ScNbO4 (Cmc21), +2.4% biaxial strain in the (001) plane | PBEsol | lowest Γ-point phonon frequency excluding acoustic modes (imaginary reported as negative): -61.40 cm^-1